Calculations on Ga7 La2 Pt12 (No. 174) with DFT (r2SCAN) yield a La 5d electron count per atom (filled states) of 2.0, a DOS-weighted average of E − E_F over occupied La 5d states of -3.16 eV, a La 4f electron count per atom (filled states) of 0.2, a DOS-weighted average of E − E_F over occupied La 4f states of -2.24 eV, a Pt 5d electron count per atom (filled states) of 9.0 and a DOS-weighted average of E − E_F over occupied Pt 5d states of -3.48 eV.